DFT results

Task: estimate the r2SCAN meta-GGA result for AgCuO₂ in C2/m, monoclinic.
Answer: E_form -0.48 eV atom⁻¹